DFT results

r2SCAN+U predicts that BaNiO3 in Pnma, orthorhombic (temperature: 300) has a lattice thermal conductivity along the most conductive direction at 300 K (BTE, r2SCAN+U) of 39.70 W/(m K), a directionally averaged isotopically pure lattice thermal conductivity κ_lat at 300 K from the Boltzmann transport equation with r²SCAN+U of 16.65 W/(m K), a 4-phonon to total scattering rate ratio τ_4ph⁻¹/τ_tot⁻¹ for heat-carrying modes (phonon BTE, r2SCAN+U, 300 K) of 10.3 %, a r2SCAN+U BTE phonon MFP at 50% thermal conductivity accumulation at 300 K of 20.1 nm, a BTE-calculated LTC along the a axis at 300 K using r2SCAN+U of 39.70 W/(m K) and a lattice thermal conductivity along the b axis at 300 K (BTE, r2SCAN+U) of 2.98 W/(m K). r2SCAN+U predicts that RaMoO4 in P21/c, monoclinic (temperature: 300) has a lattice thermal conductivity along the most conductive direction at 300 K (BTE, r2SCAN+U) of 0.65 W/(m K), a directionally averaged isotopically pure lattice thermal conductivity κ_lat at 300 K from the Boltzmann transport equation with r²SCAN+U of 0.57 W/(m K), a 4-phonon to total scattering rate ratio τ_4ph⁻¹/τ_tot⁻¹ for heat-carrying modes (phonon BTE, r2SCAN+U, 300 K) of 23.6 %, a r2SCAN+U BTE phonon MFP at 50% thermal conductivity accumulation at 300 K of 1.8 nm, a BTE-calculated LTC along the a axis at 300 K using r2SCAN+U of 0.46 W/(m K) and a lattice thermal conductivity along the b axis at 300 K (BTE, r2SCAN+U) of 0.65 W/(m K). r2SCAN+U gives MgVO2 in R-3m, rhombohedral (temperature: 300, grain: 20) (remark: without scattering by spins) a lattice thermal conductivity along the most conductive direction at 300 K (BTE, r2SCAN+U) of 40.47 W/(m K), a directionally averaged isotopically pure lattice thermal conductivity κ_lat at 300 K from the Boltzmann transport equation with r²SCAN+U of 39.14 W/(m K), a BTE-calculated LTC along the a axis at 300 K using r2SCAN+U of 40.47 W/(m K), a lattice thermal conductivity along the b axis at 300 K (BTE, r2SCAN+U) of 40.47 W/(m K) and a κL along c at 300 K (r2SCAN+U, phonon BTE) of 30.72 W/(m K). r2SCAN+U predicts that Co4Mn5O10 in Cc, monoclinic (temperature: 300) (remark: without scattering by spins) has a lattice thermal conductivity along the most conductive direction at 300 K (BTE, r2SCAN+U) of 6.00 W/(m K), a directionally averaged isotopically pure lattice thermal conductivity κ_lat at 300 K from the Boltzmann transport equation with r²SCAN+U of 4.56 W/(m K), a BTE-calculated LTC along the a axis at 300 K using r2SCAN+U of 3.60 W/(m K), a lattice thermal conductivity along the b axis at 300 K (BTE, r2SCAN+U) of 4.08 W/(m K) and a κL along c at 300 K (r2SCAN+U, phonon BTE) of 6.00 W/(m K). r2SCAN+U gives CsCuO in Cmcm (temperature: 300) a lattice thermal conductivity along the most conductive direction at 300 K (BTE, r2SCAN+U) of 2.25 W/(m K), a directionally averaged isotopically pure lattice thermal conductivity κ_lat at 300 K from the Boltzmann transport equation with r²SCAN+U of 1.39 W/(m K), a 4-phonon to total scattering rate ratio τ_4ph⁻¹/τ_tot⁻¹ for heat-carrying modes (phonon BTE, r2SCAN+U, 300 K) of 19.0 %, a r2SCAN+U BTE phonon MFP at 50% thermal conductivity accumulation at 300 K of 6.2 nm, a BTE-calculated LTC along the a axis at 300 K using r2SCAN+U of 1.13 W/(m K) and a lattice thermal conductivity along the b axis at 300 K (BTE, r2SCAN+U) of 0.77 W/(m K). r2SCAN+U predicts that double perovskite Ba2MgMoO6 (temperature: 300) has a lattice thermal conductivity along the most conductive direction at 300 K (BTE, r2SCAN+U) of 7.02 W/(m K), a directionally averaged isotopically pure lattice thermal conductivity κ_lat at 300 K from the Boltzmann transport equation with r²SCAN+U of 7.09 W/(m K), a 4-phonon to total scattering rate ratio τ_4ph⁻¹/τ_tot⁻¹ for heat-carrying modes (phonon BTE, r2SCAN+U, 300 K) of 5.8 %, a r2SCAN+U BTE phonon MFP at 50% thermal conductivity accumulation at 300 K of 45.6 nm, a BTE-calculated LTC along the a axis at 300 K using r2SCAN+U of 7.02 W/(m K) and a lattice thermal conductivity along the b axis at 300 K (BTE, r2SCAN+U) of 7.02 W/(m K). r2SCAN+U gives Cu3WO6 in Pa-3, cubic (temperature: 300) (remark: without scattering by spins) a lattice thermal conductivity along the most conductive direction at 300 K (BTE, r2SCAN+U) of 1.57 W/(m K), a directionally averaged isotopically pure lattice thermal conductivity κ_lat at 300 K from the Boltzmann transport equation with r²SCAN+U of 1.58 W/(m K), a BTE-calculated LTC along the a axis at 300 K using r2SCAN+U of 1.57 W/(m K), a lattice thermal conductivity along the b axis at 300 K (BTE, r2SCAN+U) of 1.57 W/(m K) and a κL along c at 300 K (r2SCAN+U, phonon BTE) of 1.57 W/(m K). r2SCAN+U predicts that LiCuO2 in C2/m, monoclinic (temperature: 300) has a lattice thermal conductivity along the most conductive direction at 300 K (BTE, r2SCAN+U) of 33.27 W/(m K), a directionally averaged isotopically pure lattice thermal conductivity κ_lat at 300 K from the Boltzmann transport equation with r²SCAN+U of 15.74 W/(m K), a 4-phonon to total scattering rate ratio τ_4ph⁻¹/τ_tot⁻¹ for heat-carrying modes (phonon BTE, r2SCAN+U, 300 K) of 15.0 %, a r2SCAN+U BTE phonon MFP at 50% thermal conductivity accumulation at 300 K of 15.9 nm, a BTE-calculated LTC along the a axis at 300 K using r2SCAN+U of 6.12 W/(m K) and a lattice thermal conductivity along the b axis at 300 K (BTE, r2SCAN+U) of 33.27 W/(m K). r2SCAN+U gives Ca2CuTeO6 in P-1, triclinic (temperature: 300) (remark: without scattering by spins) a lattice thermal conductivity along the most conductive direction at 300 K (BTE, r2SCAN+U) of 4.30 W/(m K), a directionally averaged isotopically pure lattice thermal conductivity κ_lat at 300 K from the Boltzmann transport equation with r²SCAN+U of 3.55 W/(m K), a BTE-calculated LTC along the a axis at 300 K using r2SCAN+U of 3.17 W/(m K), a lattice thermal conductivity along the b axis at 300 K (BTE, r2SCAN+U) of 3.04 W/(m K) and a κL along c at 300 K (r2SCAN+U, phonon BTE) of 4.23 W/(m K). r2SCAN+U gives 2H-CuAlO2 in P63/mmc, hexagonal (temperature: 300, grain: 20) a lattice thermal conductivity along the most conductive direction at 300 K (BTE, r2SCAN+U) of 76.71 W/(m K), a directionally averaged isotopically pure lattice thermal conductivity κ_lat at 300 K from the Boltzmann transport equation with r²SCAN+U of 63.55 W/(m K), a 4-phonon to total scattering rate ratio τ_4ph⁻¹/τ_tot⁻¹ for heat-carrying modes (phonon BTE, r2SCAN+U, 300 K) of 9.3 %, a r2SCAN+U BTE phonon MFP at 50% thermal conductivity accumulation at 300 K of 68.9 nm, a BTE-calculated LTC along the a axis at 300 K using r2SCAN+U of 55.41 W/(m K) and a lattice thermal conductivity along the b axis at 300 K (BTE, r2SCAN+U) of 55.41 W/(m K). When CuAlO2 (delafossite, R-3m) is measured, the thermal conductivity is 3.5 W/(m K) (298 K). r2SCAN+U predicts that NiAu2O4 in I4/mmm, tetragonal (temperature: 300, grain: 50) has a lattice thermal conductivity along the most conductive direction at 300 K (BTE, r2SCAN+U) of 33.88 W/(m K), a directionally averaged isotopically pure lattice thermal conductivity κ_lat at 300 K from the Boltzmann transport equation with r²SCAN+U of 31.39 W/(m K), a 4-phonon to total scattering rate ratio τ_4ph⁻¹/τ_tot⁻¹ for heat-carrying modes (phonon BTE, r2SCAN+U, 300 K) of 4.0 %, a r2SCAN+U BTE phonon MFP at 50% thermal conductivity accumulation at 300 K of 121.7 nm, a BTE-calculated LTC along the a axis at 300 K using r2SCAN+U of 33.88 W/(m K) and a lattice thermal conductivity along the b axis at 300 K (BTE, r2SCAN+U) of 33.88 W/(m K). r2SCAN+U predicts that LiW3O5N in Cmc21, orthorhombic (temperature: 300) has a lattice thermal conductivity along the most conductive direction at 300 K (BTE, r2SCAN+U) of 17.41 W/(m K), a directionally averaged isotopically pure lattice thermal conductivity κ_lat at 300 K from the Boltzmann transport equation with r²SCAN+U of 11.32 W/(m K), a 4-phonon to total scattering rate ratio τ_4ph⁻¹/τ_tot⁻¹ for heat-carrying modes (phonon BTE, r2SCAN+U, 300 K) of 24.8 %, a r2SCAN+U BTE phonon MFP at 50% thermal conductivity accumulation at 300 K of 37.7 nm, a BTE-calculated LTC along the a axis at 300 K using r2SCAN+U of 15.95 W/(m K) and a lattice thermal conductivity along the b axis at 300 K (BTE, r2SCAN+U) of 17.41 W/(m K).